Computed values

According to MACE-MPA-0 (machine-learned potential), ordered PbAl<sub>0.5</sub>Ga<sub>0.5</sub>SnH (P3m1) has a lowest optical phonon at the zone centre (negative if imaginary) of -37.96 cm⁻¹.
According to MACE-MPA-0 (machine-learned potential), W3Mo2Ru5 (P4/mmm) has a lowest optical phonon at the zone centre (negative if imaginary) of 45.96 cm⁻¹.
At the DFT (PBEsol) level, CuPdPtMo (F-43m) shows a lowest optical phonon at the zone centre (negative if imaginary) of 111.8 cm⁻¹.
According to BLYP, Zn<sub>2</sub>N (P4<sub>2</sub>/mnm) has a lowest optical phonon at the zone centre (negative if imaginary) of -41.73 cm⁻¹.
At the DFT (PBEsol) level, Pt<sub>3</sub>Rh (Pm-3m) (+1.2% (001) biaxial strain) shows a lowest optical phonon at the zone centre (negative if imaginary) of 124.8 cm⁻¹.
According to SevenNet-0 (machine-learned potential), Al<sub>5</sub>P<sub>2</sub>BiSb<sub>2</sub> (R3m) has a lowest optical phonon at the zone centre (negative if imaginary) of 33.72 cm⁻¹.
According to GFN1-xTB (tight binding), In5Ga2N7 (R3m) has a lowest optical phonon at the zone centre (negative if imaginary) of 33.91 cm⁻¹.
According to DFT (PBEsol), ordered TlGaS<sub>1.5</sub>Te<sub>0.5</sub> (Pm) has a lowest optical phonon at the zone centre (negative if imaginary) of 24.38 cm⁻¹.
At the HSE06 hybrid DFT level, CaLaGeSn (Amm2) shows a lowest optical phonon at the zone centre (negative if imaginary) of 79.35 cm⁻¹.
At the PET-OMat-S (machine-learned potential) level, InCrO<sub>4</sub> (P-3m1) shows a lowest optical phonon at the zone centre (negative if imaginary) of -45.14 cm⁻¹.
According to PET-MAD-S 1.6+D3(BJ) (machine-learned potential), HgZnSSe (R3m) (-1.5% biaxial strain in the (0001) plane) has a lowest optical phonon at the zone centre (negative if imaginary) of 26.99 cm⁻¹.
At the SevenNet-0 (machine-learned potential) level, Cu<sub>6</sub>Ni<sub>5</sub>Mn (Immm) shows a lowest optical phonon at the zone centre (negative if imaginary) of 88.51 cm⁻¹.
According to SevenNet-l3i5 (machine-learned potential), Na2Zn2BiAs (P-4m2) has a lowest optical phonon at the zone centre (negative if imaginary) of 38.20 cm⁻¹.
At the r²SCAN+D3(BJ) level, C20H10N2 (P-1) (at 1.5 GPa) shows a lowest optical phonon at the zone centre (negative if imaginary) of 49.72 cm⁻¹.
According to PET-OMat-S (machine-learned potential), ordered Hg<sub>0.5</sub>Cd<sub>0.5</sub>S<sub>0.5</sub>Te<sub>0.5</sub> (R3m) (+2% (0001) biaxial strain) has a lowest optical phonon at the zone centre (negative if imaginary) of 19.45 cm⁻¹.
At the MACE-MPA-0 (machine-learned potential) level, As<sub>3</sub>NbO<sub>7</sub> (C222<sub>1</sub>) (remark: doubtful: it relaxed to a cell whose proportions differ from the given one's by over 8%) shows a lowest optical phonon at the zone centre (negative if imaginary) of -438.1 cm⁻¹.
At the PET-OMat-S (machine-learned potential) level, B4NP2Sb (P3m1) shows a lowest optical phonon at the zone centre (negative if imaginary) of 77.39 cm⁻¹.
At the SevenNet-l3i5+D3(BJ) (machine-learned potential) level, Sn<sub>2</sub>YNaO<sub>6</sub> (P4/mmm) shows a lowest optical phonon at the zone centre (negative if imaginary) of -117.8 cm⁻¹.
At the DFT (PBEsol) level, Nb7Pt (R-3m) shows a lowest optical phonon at the zone centre (negative if imaginary) of 99.80 cm⁻¹.
At the MACE-MPA-0 (machine-learned potential) level, CrZrAs (Pnma) shows a lowest optical phonon at the zone centre (negative if imaginary) of 87.83 cm⁻¹.
According to MEAM (force field), Co<sub>5</sub>Ti<sub>3</sub> (Cmmm) has a lowest optical phonon at the zone centre (negative if imaginary) of 83.63 cm⁻¹.
According to DFT (PBEsol), InNiPd<sub>2</sub> (P4/mmm) has a lowest optical phonon at the zone centre (negative if imaginary) of 120.2 cm⁻¹.
At the SevenNet-l3i5 (machine-learned potential) level, BaYMn4P4 (P4/mmm) shows a lowest optical phonon at the zone centre (negative if imaginary) of 70.64 cm⁻¹.
At the DFT (PBEsol) level, PbSn<sub>3</sub>Ru<sub>2</sub> (Fmm2) shows a lowest optical phonon at the zone centre (negative if imaginary) of 70.22 cm⁻¹.
According to DFT (PBEsol), Au2CuPbS4 (I-42m) has a lowest optical phonon at the zone centre (negative if imaginary) of 34.90 cm⁻¹.
At the DFT (PBEsol) level, Bi<sub>3</sub>Mn<sub>4</sub> (C2/m) shows a lowest optical phonon at the zone centre (negative if imaginary) of 47.59 cm⁻¹.
At the DFT (PBEsol) level, triuranium silicide (I4/mmm) shows a lowest optical phonon at the zone centre (negative if imaginary) of 28.94 cm⁻¹.
At the PET-OMat-S (machine-learned potential) level, MgMoTiC (P6<sub>3</sub>mc) shows a lowest optical phonon at the zone centre (negative if imaginary) of 47.93 cm⁻¹.
According to HSE06 hybrid DFT, W4PtGaS8 (F-43m) has a lowest optical phonon at the zone centre (negative if imaginary) of 73.45 cm⁻¹.
According to N12, ordered Zr<sub>0.5</sub>Ti<sub>0.5</sub>Co (Fm-3m) has a lowest optical phonon at the zone centre (negative if imaginary) of 137.7 cm⁻¹.
According to PET-OMAD-S (machine-learned potential), In<sub>2</sub>Cu<sub>2</sub>ZnS<sub>5</sub> (P1) has a lowest optical phonon at the zone centre (negative if imaginary) of 45.98 cm⁻¹.
According to PET-OMat-S (machine-learned potential), AgPt<sub>4</sub>La (F-43m) has a lowest optical phonon at the zone centre (negative if imaginary) of 56.84 cm⁻¹.